{"formula": "CrZn", "sg": "P4/nmm", "case": "90-degree spiral spin configuration", "xc": "DFT (r2SCAN)", "magnetization M [μ_B/atom]": 0.00}
{"formula": "B4Fe4PdPt", "sg": "P4/m", "case": "AFM stacking of FM (001) layers", "xc": "r2SCAN-L", "magnetization M [μ_B/atom]": 0.00}
{"formula": "Fe2La3N6", "sg": "I4/mmm", "case": "with the lattice vectors of La3V2N6", "xc": "SOGGA", "magnetization M [μ_B/atom]": 0.48}
{"formula": "CoMo2Ti", "sg": "Imm2", "case": "magnetic configuration: parallel", "xc": "DFT (PBEsol)", "magnetization M [μ_B/atom]": 0.28}
{"formula": "Au3Cr", "sg": "Pm-3m", "case": "magnetic configuration: parallel", "xc": "hybrid DFT (HSE06)", "magnetization M [μ_B/atom]": 1.18}
{"formula": "BCo3Sr", "sg": "Imma", "xc": "DFT (PBEsol)", "magnetization M [μ_B/atom]": 0.66}
{"formula": "Mn4GaC2As", "sg": "P-6m2", "xc": "mTASK", "magnetization M [μ_B/atom]": 1.41}
{"formula": "La2CuN3", "sg": "Immm", "case": "+2.4% biaxial strain in the (100) plane", "xc": "DFT (PBEsol)", "magnetization M [μ_B/atom]": 0.03}
{"formula": "FePdPt2", "sg": "Pmmm", "xc": "WC", "magnetization M [μ_B/atom]": 0.92}
{"formula": "NpS", "sg": "Fm-3m", "xc": "DFT (PBEsol)", "magnetization M [μ_B/atom]": 1.87}
{"formula": "anti-ThCr2Si2-type BiDy2O2", "xc": "WC", "magnetization M [μ_B/atom]": 1.96}
{"formula": "DyPbPt", "sg": "F-43m", "case": "with the lattice vectors of DyAuPb", "xc": "PBEsol+U", "magnetization M [μ_B/atom]": 1.71}